Simulation summary

At the rev-vdW-DF2//r²SCAN+rVV10 level, HfCl4 adsorbed on a full inhibitor layer of 1,2,4-triazole (bound by triazole + OH* → C2H2N3* + H2O; 3.4 per nm²) on amorphous SiO2 with 4.1 OH per nm² (1.45 nm² cell) (remark: not checked against measurements; one patch of a glass that a learned potential made; the slab has a lower form) shows a molecular adsorption energy (negative if bound) of -1.34 eV.

At the rev-vdW-DF2//r²SCAN+rVV10 level, (cyclopentadienyl)tris(dimethylamido)hafnium adsorbed on a full inhibitor layer of 1,3-dimethylimidazol-2-ylidene (bound by IMe → C5H7N2* + ½ H2; 3.4 per nm²) on bare W(110) (1.48 nm² cell) (remark: not checked against measurements) shows a molecular adsorption energy (negative if bound) of -0.71 eV.

At the HSE06-D3(BJ)//r²SCAN+rVV10 level, MoO2Cl2 adsorbed on a full inhibitor layer of (dimethylamino)trimethylsilane (bound by SiMe3(NMe2) + H* → SiC3H9* + C2H7N; 2.7 per nm²), less one molecule per cell, on OH-terminated amorphous Al₂O₃ (7.2 OH nm⁻²) (cell footprint 1.11 nm²) (remark: not checked against measurements; one patch of a glass that a learned potential made; the slab has a lower form) shows a molecular adsorption energy (negative if bound) of -1.59 eV.

According to rev-vdW-DF2//r²SCAN+rVV10, HfCl4 adsorbed on a full inhibitor layer of 1,2,4-triazole (bound by triazole + NH2* → C2H2N3* + NH3; 3.4 per nm²), less one molecule per cell, on amorphous Si₃N₄ surface with 4.3 NH₂ nm⁻² and 4.3 NH nm⁻² (cell footprint 1.16 nm²) (remark: not checked against measurements; one patch of a glass that a learned potential made; the slab has a lower form) has a molecular adsorption energy (negative if bound) of -1.80 eV.

According to r²SCAN+rVV10, (tert-butyl)(dimethylamino)dimethylsilane adsorbed on clean Cu(111) surface (cell footprint 0.88 nm²) has a molecular adsorption energy (negative if bound) of -0.89 eV.

According to optB88-vdW//r²SCAN+rVV10, RuO4 adsorbed on a full inhibitor layer of iodoethane (bound by EtI → C2H4* + I* + ½ H2; 2.5 per nm²) on bare Ru(0001) (1.57 nm² cell) (remark: not checked against measurements; its electronic state is in doubt; the inhibitors move aside, over an unknown barrier) has a molecular adsorption energy (negative if bound) of -3.17 eV.

According to r²SCAN+rVV10, tricarbonyl(trimethylenemethane)ruthenium adsorbed on a full inhibitor layer of ethanethiol (bound by EtSH → C2H5S* + ½ H2; 5.0 per nm²) on TiN (100), bare (cell footprint 1.78 nm²) (remark: not checked against measurements; its electronic state is in doubt) has a molecular adsorption energy (negative if bound) of -0.43 eV.

According to r²SCAN+rVV10, bis(ethylcyclopentadienyl)ruthenium adsorbed on a full inhibitor layer of acetic acid (bound by AcOH + OH* → C2H3O2* + H2O; 6.7 per nm²) on OH-terminated amorphous HfO₂ (6.7 OH nm⁻²) (cell footprint 1.19 nm²) (remark: not checked against measurements; one patch of a glass that a learned potential made) has a molecular adsorption energy (negative if bound) of -0.75 eV.

According to r²SCAN+rVV10, tricarbonyl(cycloheptatriene)molybdenum adsorbed on clean Mo(110) surface (cell footprint 1.12 nm²) (remark: the adsorbed molecule has a nearly broken bond) has a molecular adsorption energy (negative if bound) of -5.95 eV.